Formula; Space group; Functional; Remark; Result
tetragonal Mn2Co; #141; MEAM (force field); not the ground state; "Voigt–Reuss–Hill shear modulus 50.00 GPa; polycrystalline Young's modulus (Hill) 135.9 GPa; C11 201.3 GPa; C12 141.2 GPa; C13 139.8 GPa; C33 205.7 GPa"
orthorhombic Fe7Co; #69; PET-OMat-S (machine-learned potential); -; "Voigt–Reuss–Hill shear modulus 75.75 GPa; polycrystalline Young's modulus (Hill) 159.8 GPa; Hill-averaged Poisson ratio 0.055; polycrystalline P-wave velocity 4.290 km s⁻¹; transverse sound velocity vt of the polycrystalline aggregate 2.945 km s⁻¹; Debye temperature (elastic) 433.4 K"
CaLaNiCu; Amm2; SevenNet-l3i5 (machine-learned potential); -; "Voigt–Reuss–Hill shear modulus 14.49 GPa; polycrystalline Young's modulus (Hill) 39.51 GPa; Hill-averaged Poisson ratio 0.363; polycrystalline P-wave velocity 3.537 km s⁻¹; transverse sound velocity vt of the polycrystalline aggregate 1.640 km s⁻¹; Debye temperature (elastic) 192.8 K"
tetragonal In2BP3; #119; DFT-PBEsol; -; "Voigt–Reuss–Hill shear modulus 40.80 GPa; polycrystalline Young's modulus (Hill) 105.8 GPa; C11 142.6 GPa; C12 40.55 GPa; C13 66.10 GPa"
hexagonal Sc2Fe3Al; #194; DFT-r2SCAN; doubtful; "Voigt–Reuss–Hill shear modulus 62.92 GPa; polycrystalline Young's modulus (Hill) 156.2 GPa; C11 210.8 GPa; C12 68.43 GPa; C13 43.10 GPa; C33 180.4 GPa"
hexagonal CaMg6Zn6; #191; PET-OMAD-S (machine-learned potential); -; "Voigt–Reuss–Hill shear modulus 28.36 GPa; polycrystalline Young's modulus (Hill) 71.75 GPa; C11 94.08 GPa; C12 37.08 GPa; C13 22.23 GPa; C33 106.8 GPa"
RbAgCl3; C2/c; DFT-PBEsol; -; "Voigt–Reuss–Hill shear modulus 5.69 GPa; polycrystalline Young's modulus (Hill) 14.89 GPa; Hill-averaged Poisson ratio 0.309; polycrystalline P-wave velocity 2.490 km s⁻¹; transverse sound velocity vt of the polycrystalline aggregate 1.309 km s⁻¹; Debye temperature (elastic) 140.3 K"
YbHBr; P4/nmm; DFT-PBEsol; -; "Voigt–Reuss–Hill shear modulus 17.74 GPa; polycrystalline Young's modulus (Hill) 42.16 GPa; C11 91.45 GPa; C12 15.78 GPa; C13 15.03 GPa; C33 13.20 GPa"
CsSnBiI5Br; Cc; PET-OMAD-S+D3(BJ) (machine-learned potential); -; "Voigt–Reuss–Hill shear modulus 5.20 GPa; polycrystalline Young's modulus (Hill) 14.15 GPa; ω_max(Γ) of the simulation cell 149.8 cm-1; Hill-averaged Poisson ratio 0.361; polycrystalline P-wave velocity 2.053 km s⁻¹; transverse sound velocity vt of the polycrystalline aggregate 0.958 km s⁻¹"
hexagonal TiMoAlC; #186; PET-OMAD-S (machine-learned potential); -; "Voigt–Reuss–Hill shear modulus 112.0 GPa; polycrystalline Young's modulus (Hill) 272.3 GPa; C11 290.3 GPa; C12 87.21 GPa; C13 95.65 GPa; C33 303.1 GPa"
orthorhombic LaYIrGa; #38; PET-OMat-S (machine-learned potential); -; "Voigt–Reuss–Hill shear modulus 17.53 GPa; polycrystalline Young's modulus (Hill) 48.79 GPa; Hill-averaged Poisson ratio 0.391; polycrystalline P-wave velocity 3.431 km s⁻¹; transverse sound velocity vt of the polycrystalline aggregate 1.449 km s⁻¹; Debye temperature (elastic) 168.3 K"
triclinic Li3Hg2In3Se3S5; #1; DFT-HSE06; -; "Voigt–Reuss–Hill shear modulus 17.15 GPa; polycrystalline Young's modulus (Hill) 45.18 GPa; excess enthalpy over a mechanical mixture of P-4 Li3Hg2In3Se8 and P-4 Li3Hg2In3S8 6.919 meV/atom; Hill-averaged Poisson ratio 0.317; polycrystalline P-wave velocity 3.630 km s⁻¹; transverse sound velocity vt of the polycrystalline aggregate 1.877 km s⁻¹"
monoclinic Mg4Ru2AlIn; #12; PET-OMat-S (machine-learned potential); -; "Voigt–Reuss–Hill shear modulus 30.36 GPa; polycrystalline Young's modulus (Hill) 80.80 GPa; ω_max(Γ) of the simulation cell 335.1 cm-1; excess enthalpy over a mechanical mixture of P63/mmc Mg2RuIn and P63/mmc Mg2RuAl 0.929 meV/atom; Hill-averaged Poisson ratio 0.331; polycrystalline P-wave velocity 4.959 km s⁻¹"
rhombohedral AgHg3BiO6; #167; DFT-r2SCAN; doubtful: the cell is unstable against strain in DFT; "Voigt–Reuss–Hill shear modulus 20.40 GPa; polycrystalline Young's modulus (Hill) 54.48 GPa; C11 78.22 GPa; C12 43.03 GPa; C13 38.36 GPa; C33 102.3 GPa"
monoclinic Y2Cu3Ga2; #12; PET-MAD-S 1.6 (machine-learned potential); -; "Voigt–Reuss–Hill shear modulus 31.79 GPa; polycrystalline Young's modulus (Hill) 84.27 GPa; Hill-averaged Poisson ratio 0.325; polycrystalline P-wave velocity 4.259 km s⁻¹; transverse sound velocity vt of the polycrystalline aggregate 2.168 km s⁻¹; Debye temperature (elastic) 277.0 K"
monoclinic Ga3AlN3As; #6; PET-OMAD-S (machine-learned potential); -; "Voigt–Reuss–Hill shear modulus 66.64 GPa; polycrystalline Young's modulus (Hill) 171.4 GPa; Hill-averaged Poisson ratio 0.286; Vickers hardness HV from an empirical formula 10.06 GPa; polycrystalline P-wave velocity 6.396 km s⁻¹; transverse sound velocity vt of the polycrystalline aggregate 3.503 km s⁻¹"
tetragonal RuPt5; #123; SevenNet-l3i5 (machine-learned potential); -; "Voigt–Reuss–Hill shear modulus 56.93 GPa; polycrystalline Young's modulus (Hill) 158.4 GPa; C11 363.6 GPa; C12 174.4 GPa; C13 207.8 GPa; C33 289.1 GPa"
CsRbMn2Br6; P-6m2; DFT-PBEsol; not the ground state; "Voigt–Reuss–Hill shear modulus 4.22 GPa; polycrystalline Young's modulus (Hill) 11.60 GPa; ω_max(Γ) of the simulation cell 225.2 cm-1; maximum spin magnetic moment on a single atom 4.455 Bohr magnetons; excess enthalpy over a mechanical mixture of P63/mmc CsMnBr3 and P63/mmc RbMnBr3 0.644 meV/atom; Hill-averaged Poisson ratio 0.374"
monoclinic Mg2Sc2MnS6; #12; PET-OMat-S (machine-learned potential); -; "Voigt–Reuss–Hill shear modulus 38.10 GPa; polycrystalline Young's modulus (Hill) 93.65 GPa; Hill-averaged Poisson ratio 0.229; polycrystalline P-wave velocity 6.034 km s⁻¹; transverse sound velocity vt of the polycrystalline aggregate 3.576 km s⁻¹; Debye temperature (elastic) 437.7 K"
In2HfSiO7; Cm; SevenNet-l3i5+D3(BJ) (machine-learned potential); -; "Voigt–Reuss–Hill shear modulus 39.62 GPa; polycrystalline Young's modulus (Hill) 106.1 GPa; Hill-averaged Poisson ratio 0.339; polycrystalline P-wave velocity 5.191 km s⁻¹; transverse sound velocity vt of the polycrystalline aggregate 2.561 km s⁻¹; Debye temperature (elastic) 357.7 K"
AlInN2; P4/mmm; DFT-HSE06; -; "Voigt–Reuss–Hill shear modulus 146.1 GPa; polycrystalline Young's modulus (Hill) 360.7 GPa; excess enthalpy over a mechanical mixture of Fm-3m InN and Fm-3m AlN 308.6 meV/atom; Hill-averaged Poisson ratio 0.235; polycrystalline P-wave velocity 7.975 km s⁻¹; transverse sound velocity vt of the polycrystalline aggregate 4.696 km s⁻¹"
Mg2PdGa3; P63/mmc; PET-OMat-S (machine-learned potential); -; "Voigt–Reuss–Hill shear modulus 16.75 GPa; polycrystalline Young's modulus (Hill) 46.54 GPa; C11 82.87 GPa; C12 62.33 GPa; C13 54.24 GPa; C33 130.8 GPa"
CrAsS4; C2/m; rVV10; -; "Voigt–Reuss–Hill shear modulus 18.30 GPa; polycrystalline Young's modulus (Hill) 46.69 GPa; ω_max(Γ) of the simulation cell 399.6 cm-1; maximum spin magnetic moment on a single atom 2.627 Bohr magnetons; Hill-averaged Poisson ratio 0.276"
orthorhombic Ga5AlP5Sb; #25; DFT (LDA); -; "Voigt–Reuss–Hill shear modulus 49.59 GPa; polycrystalline Young's modulus (Hill) 123.9 GPa; Hill-averaged Poisson ratio 0.249; Vickers hardness HV from an empirical formula 7.488 GPa"
monoclinic IrCo5; #8; SevenNet-0 (machine-learned potential); -; "Voigt–Reuss–Hill shear modulus 66.87 GPa; polycrystalline Young's modulus (Hill) 179.4 GPa; Hill-averaged Poisson ratio 0.342; polycrystalline P-wave velocity 4.851 km s⁻¹; transverse sound velocity vt of the polycrystalline aggregate 2.379 km s⁻¹; Debye temperature (elastic) 353.4 K"
tetragonal Al8Si; #139; PET-OMat-S (machine-learned potential); -; "Voigt–Reuss–Hill shear modulus 25.33 GPa; polycrystalline Young's modulus (Hill) 68.49 GPa; C11 113.6 GPa; C12 57.66 GPa; C13 60.55 GPa; C33 110.0 GPa"
hexagonal Pd3Ni7; #187; EAM (force field); -; "Voigt–Reuss–Hill shear modulus 53.84 GPa; polycrystalline Young's modulus (Hill) 142.8 GPa; C11 234.2 GPa; C12 121.7 GPa; C13 78.72 GPa; C33 214.7 GPa"
trigonal Ru2CoAg; #156; MACE-MPA-0 (machine-learned potential); -; "Voigt–Reuss–Hill shear modulus 88.36 GPa; polycrystalline Young's modulus (Hill) 229.1 GPa; C11 383.8 GPa; C12 142.7 GPa; C13 95.34 GPa; C33 282.5 GPa"
tetragonal Hf2CrIn; #123; PET-OMat-S (machine-learned potential); -; "Voigt–Reuss–Hill shear modulus 35.57 GPa; polycrystalline Young's modulus (Hill) 96.03 GPa; C11 180.8 GPa; C12 77.12 GPa; C13 96.60 GPa; C33 102.3 GPa"
tetragonal Ti2FePdSb2; #122; MACE-MPA-0 (machine-learned potential); -; "Voigt–Reuss–Hill shear modulus 50.43 GPa; polycrystalline Young's modulus (Hill) 135.2 GPa; C11 210.2 GPa; C12 104.3 GPa; C13 101.3 GPa; C33 236.6 GPa"
orthorhombic Au8CuIn2; #71; PET-MAD-S 1.6 (machine-learned potential); -; "Voigt–Reuss–Hill shear modulus 19.83 GPa; polycrystalline Young's modulus (Hill) 55.87 GPa; Hill-averaged Poisson ratio 0.409; polycrystalline P-wave velocity 2.911 km s⁻¹; transverse sound velocity vt of the polycrystalline aggregate 1.144 km s⁻¹; Debye temperature (elastic) 145.6 K"
monoclinic ordered Sn0.1Ge0.1Si0.8; #8; PET-MAD-S 1.6 (machine-learned potential); -; "Voigt–Reuss–Hill shear modulus 48.62 GPa; polycrystalline Young's modulus (Hill) 121.1 GPa; Hill-averaged Poisson ratio 0.246; Vickers hardness HV from an empirical formula 7.341 GPa; polycrystalline P-wave velocity 6.724 km s⁻¹; transverse sound velocity vt of the polycrystalline aggregate 3.905 km s⁻¹"